{"compound": "CuNaH2Se2", "space_group": "No. 5", "method": "DFT (PBEsol)", "total (electronic + ionic) dielectric constant": 8}
{"compound": "SnHfGe2O8", "space_group": "No. 35", "system": "+2.25% biaxial strain parallel to (001), zero out-of-plane strain", "method": "DFT (PBEsol)", "total (electronic + ionic) dielectric constant": 22}
{"compound": "Cs2SiF6", "space_group": "No. 225", "method": "r2SCAN meta-GGA", "total (electronic + ionic) dielectric constant": 5}
{"compound": "BaTe3", "space_group": "No. 113", "method": "DFT (PBEsol)", "remark": "doubtful", "total (electronic + ionic) dielectric constant": 63}